## wurtzite-type GaN(0001) capacitor with O-terminated IrO$_2$(101) electrodes at zero bias, 8 cation planes thick, rutile IrO2 strained to fit the film, single domain, planes counted from the interface that the polarization points away from
r2SCAN+rVV10 results
remark: not checked against measurements; the electrode is strained by up to 5.6%; an interface reacted
polar cation–anion off-centring along the film normal in cation layer 1: 0.61 Å
polar cation–anion off-centring along the film normal in cation layer 2: 0.64 Å
polar cation–anion off-centring along the film normal in cation layer 3: 0.64 Å
polar cation–anion off-centring along the film normal in cation layer 4: 0.64 Å
polar cation–anion off-centring along the film normal in cation layer 5: 0.64 Å
polar cation–anion off-centring along the film normal in cation layer 6: 0.64 Å

## a shorted capacitor of wurtzite AlN (0001) between W(110) electrodes, 8 cation planes thick, bcc W strained to fit the film, abrupt single-domain model, polarized from bottom to top, with one N moved from the film's outermost layer into the electrode at the top interface, one per 42 Å², neutral cell, planes counted from the interface that the polarization points away from
r2SCAN+rVV10 results
remark: not checked against measurements
polar cation–anion off-centring along the film normal in cation layer 1: 0.58 Å
polar cation–anion off-centring along the film normal in cation layer 2: 0.58 Å
polar cation–anion off-centring along the film normal in cation layer 3: 0.58 Å
polar cation–anion off-centring along the film normal in cation layer 4: 0.58 Å
polar cation–anion off-centring along the film normal in cation layer 5: 0.59 Å
polar cation–anion off-centring along the film normal in cation layer 6: 0.59 Å

## shorted BaTiO$_3$-based FeCAP (P4mm phase, (001) orientation) with Pt(001) electrodes, 9 cation planes thick, ending in BaO, fcc Pt strained to fit the film, abrupt single-domain model, planes counted from the interface that the polarization points away from
r2SCAN+rVV10 results
remark: not checked against measurements
polar cation–anion off-centring along the film normal in cation layer 1: 0.38 Å
polar cation–anion off-centring along the film normal in cation layer 2: 0.15 Å
polar cation–anion off-centring along the film normal in cation layer 3: 0.17 Å
polar cation–anion off-centring along the film normal in cation layer 4: 0.17 Å
polar cation–anion off-centring along the film normal in cation layer 5: 0.16 Å
polar cation–anion off-centring along the film normal in cation layer 6: 0.17 Å

## a shorted capacitor of wurtzite Al0.67Sc0.33N (0001) between Si-ended CoSi2(111) electrodes, 8 cation planes thick, ordered alloy with zigzag chains of the rarer cation, fluorite-type CoSi2 strained to fit the film, abrupt single-domain model, polarized from bottom to top, with one N moved from the film's outermost layer into the electrode at the top interface, one per 83 Å², neutral cell, planes counted from the interface that the polarization points away from
r2SCAN+rVV10 results
remark: not checked against measurements; an electrode reconstructed
polar cation–anion off-centring along the film normal in cation layer 1: 0.48 Å
polar cation–anion off-centring along the film normal in cation layer 2: 0.52 Å
polar cation–anion off-centring along the film normal in cation layer 3: 0.51 Å
polar cation–anion off-centring along the film normal in cation layer 4: 0.51 Å
polar cation–anion off-centring along the film normal in cation layer 5: 0.51 Å
polar cation–anion off-centring along the film normal in cation layer 6: 0.50 Å

## short-circuited SrRuO$_3$/PbTiO$_3$/SrRuO$_3$ (001) capacitor with a tetragonal P4mm film and SrO-terminated electrodes, 17 cation planes thick, ending in TiO2, cubic perovskite SrRuO3 strained to fit the film, abrupt single-domain model, planes counted from the interface that the polarization points away from
r2SCAN+rVV10 results
remark: not checked against measurements
polar cation–anion off-centring along the film normal in cation layer 1: 0.18 Å
polar cation–anion off-centring along the film normal in cation layer 2: 0.19 Å
polar cation–anion off-centring along the film normal in cation layer 3: 0.17 Å
polar cation–anion off-centring along the film normal in cation layer 4: 0.19 Å
polar cation–anion off-centring along the film normal in cation layer 5: 0.17 Å
polar cation–anion off-centring along the film normal in cation layer 6: 0.19 Å

## a shorted capacitor of wurtzite Al0.75Sc0.25N (0001) between W(110) electrodes, 8 cation planes thick, ordered alloy with zigzag chains of the rarer cation, bcc W strained to fit the film, abrupt single-domain model, planes counted from the interface that the polarization points away from
r2SCAN+rVV10 results
remark: not checked against measurements; the electrode is strained by up to 6.7%
polar cation–anion off-centring along the film normal in cation layer 1: 0.57 Å
polar cation–anion off-centring along the film normal in cation layer 2: 0.57 Å
polar cation–anion off-centring along the film normal in cation layer 3: 0.57 Å
polar cation–anion off-centring along the film normal in cation layer 4: 0.57 Å
polar cation–anion off-centring along the film normal in cation layer 5: 0.57 Å
polar cation–anion off-centring along the film normal in cation layer 6: 0.57 Å

## shorted BaTiO$_3$-based FeCAP (P4mm phase, (001) orientation) with Ag(001) electrodes, 16 cation planes thick, ending in TiO2 below and BaO above, fcc Ag strained to fit the film, abrupt single-domain model, polarized toward the top interface, reached by spontaneous reversal from the opposite polarity, planes counted from the interface that the polarization points away from
r2SCAN+rVV10 results
remark: not checked against measurements
polar cation–anion off-centring along the film normal in cation layer 1: 0.17 Å
polar cation–anion off-centring along the film normal in cation layer 2: 0.09 Å
polar cation–anion off-centring along the film normal in cation layer 3: 0.16 Å
polar cation–anion off-centring along the film normal in cation layer 4: 0.13 Å
polar cation–anion off-centring along the film normal in cation layer 5: 0.14 Å
polar cation–anion off-centring along the film normal in cation layer 6: 0.13 Å

## MFM capacitor of tetragonal (P4mm) BaTiO$_3$ (001) with its TiC(001) top and bottom electrodes shorted, 16 cation planes thick, ending in TiO2 below and BaO above, rock-salt TiC strained to fit the film, abrupt single-domain model, polarized toward the top interface, planes counted from the interface that the polarization points away from
r2SCAN+rVV10 results
remark: not checked against measurements; the electrode is strained by up to 8.2%
polar cation–anion off-centring along the film normal in cation layer 1: 0.14 Å
polar cation–anion off-centring along the film normal in cation layer 2: 0.08 Å
polar cation–anion off-centring along the film normal in cation layer 3: 0.12 Å
polar cation–anion off-centring along the film normal in cation layer 4: 0.10 Å
polar cation–anion off-centring along the film normal in cation layer 5: 0.12 Å
polar cation–anion off-centring along the film normal in cation layer 6: 0.10 Å